First-principles data

amorphous InGaO_x (In/Ga = 1/1), mean spectrum of 8 random O atoms, quenched structure 3, no defects, broadening of 1 eV, energy axis shifted so the ZnO peak matches experiment by r2SCAN with a full core hole (remark: such values missed their lab check; a learned potential made the glass) → O K-edge absorption onset at a cross section of 0.25 Mb 532.07 eV, absorption-weighted mean photon energy ⟨E⟩ at the O K edge from 528 to 548 eV 538.60 eV, oxygen K-edge absorption peak energy (1st of 2 peaks) 534.6 eV, O K-edge XAS peak position (peak 2 of 2) 537.0 eV